Q: What does LDA give for MnGe (space group P213) (remark: doubtful)?
A: The DOS within ~0.2 eV of EF is 0.424 states/eV per atom and the DOS spin polarization near EF is -36.77 %.

Q: What does GGA-PBE give for cubic Pt (platinum) (space group Fm-3m)?
A: The DOS within ~0.2 eV of EF is 1.792 states/eV per atom, the average Fermi velocity is 4.323 10⁵ m/s, the Hill shear modulus is 65.66 GPa, the Hill-averaged Young's modulus is 181.2 GPa, the elastic tensor component C11 is 316.6 GPa and the elastic tensor component C12 is 219.2 GPa.
Measurements on it find a shear modulus of 64.1 GPa, a Young's modulus of 171 GPa (face-centered cubic), a C11 of 347 GPa (cubic, single crystal, 298 K) and a C12 of 254 GPa (fcc).

Task: estimate the r²SCAN result for monoclinic Mo1 N4 Nb2 Zr1 (space group Cm).
Answer: DOS within ~0.2 eV of EF 0.298 states/eV per atom

Q: What does BLYP give for orthorhombic Si2 Ti1 W1 (space group Pmc21) (+1.5% axial strain in the [010] direction)?
A: The DOS within ~0.2 eV of EF is 0.725 states/eV per atom.

Q: What does GGA-PBEsol give for tetragonal Au4 I1 N1 (space group I-4m2)?
A: The DOS within ~0.2 eV of EF is 0.178 states/eV per atom.

Task: estimate the r²SCAN result for tetragonal Al4 Ba1 (space group I4/mmm) (-0.75% axial strain in the [001] direction).
Answer: DOS within ~0.2 eV of EF 0.262 states/eV per atom, strain energy Es 0.452 meV/atom and uniaxial normal stress (compression negative) -0.730 GPa

Q: What does r²SCAN+rVV10 give for hexagonal N4 Nb2 Ta1 Zr1 (space group P-6m2) (-3% axial strain in the [0001] direction)?
A: The DOS within ~0.2 eV of EF is 0.248 states/eV per atom.

Task: estimate the WC result for rutile VO2 (space group P42/mnm).
Answer: DOS within ~0.2 eV of EF 0.495 states/eV per atom, DOS spin polarization near EF 85.42 % and largest single-site spin moment (m_max) 0.802 μ_B

Q: What does r²SCAN+rVV10 give for TaWSe3Te (space group P3m1)?
A: The DOS within ~0.2 eV of EF is 0.471 states/eV per atom.

Task: estimate the r²SCAN result for hexagonal Ag1 Au1 Co2 (space group P-6m2) (+0.75% axial strain in the [1-100] direction).
Answer: DOS within ~0.2 eV of EF 0.633 states/eV per atom, DOS spin polarization near EF -56.08 % and largest single-site spin moment (m_max) 2.050 μ_B

Q: What does PBE+SOC give for L12 YIn3?
A: The DOS within ~0.2 eV of EF is 0.475 states/eV per atom.

Q: What does GGA-PBEsol give for tetragonal CuO (cupric oxide) (space group P42/mmc)?
A: The DOS within ~0.2 eV of EF is 0.544 states/eV per atom and the average Fermi velocity is 3.029 10⁵ m/s.

Task: estimate the r²SCAN result for L12 LuAl3 (at the lattice parameters of LuGa3).
Answer: DOS within ~0.2 eV of EF 0.298 states/eV per atom, Hill shear modulus 73.83 GPa, Hill-averaged Young's modulus 172.5 GPa, elastic tensor component C11 181.6 GPa, elastic tensor component C12 39.11 GPa and elastic tensor component C44 75.60 GPa

Q: What does rSCAN give for monoclinic Ag1 As1 Bi1 I1 (space group Pm) (P = 1.5 GPa)?
A: The DOS within ~0.2 eV of EF is 0.251 states/eV per atom.

Q: What does GGA-PBEsol give for orthorhombic Ag1 Co1 Nb1 Rh1 (space group Pmmm) (+2% (001) biaxial strain)?
A: The DOS within ~0.2 eV of EF is 0.280 states/eV per atom, the average Fermi velocity is 3.592 10⁵ m/s, the strain energy Es is 11.06 meV/atom and the direction-averaged in-plane stress σip (positive for tension) is 6.266 GPa.

Q: What does AM05 give for orthorhombic CoP (cobalt monophosphide) (space group Pnma)?
A: The DOS within ~0.2 eV of EF is 0.511 states/eV per atom.

Task: estimate the GGA-PBEsol result for orthorhombic Nb1 Si2 Zr1 (space group Pmmm).
Answer: DOS within ~0.2 eV of EF 0.570 states/eV per atom and average Fermi velocity 5.156 10⁵ m/s

Q: What does GGA-PBEsol give for hexagonal Hf1 N4 Nb3 (space group P-6m2) (-1.5% (10-10) biaxial strain)?
A: The DOS within ~0.2 eV of EF is 0.191 states/eV per atom, the strain energy Es is 11.05 meV/atom and the direction-averaged in-plane stress σip (positive for tension) is -10.98 GPa.

Q: What does LDA give for Bi2TiAlO6 (space group R3)?
A: The DOS within ~0.2 eV of EF is 0.315 states/eV per atom.

Q: What does GGA-PBE give for rhombohedral Ba1 Bi1 Hf1 P1 (space group R3m)?
A: The DOS within ~0.2 eV of EF is 0.428 states/eV per atom and the average Fermi velocity is 4.950 10⁵ m/s.

Q: What does GGA-PBE give for rhombohedral ordered Ta0.5Nb0.5C (space group R-3m)?
A: The DOS within ~0.2 eV of EF is 0.344 states/eV per atom and the average Fermi velocity is 7.322 10⁵ m/s.

Q: What does GGA-PBE give for CoW3 (space group Fm-3m)?
A: The DOS within ~0.2 eV of EF is 0.988 states/eV per atom, the average Fermi velocity is 2.661 10⁵ m/s, the DOS spin polarization near EF is -15.82 % and the largest single-site spin moment (m_max) is 1.091 μ_B.

Task: estimate the LAK result for rhombohedral ordered Hf0.5Zr0.5Se2 (space group R-3m) (P = 6 GPa).
Answer: DOS within ~0.2 eV of EF 0.192 states/eV per atom

Q: What does TPSS give for Ir5PdGe2Si (space group Amm2) (at 3 GPa)?
A: The DOS within ~0.2 eV of EF is 0.925 states/eV per atom.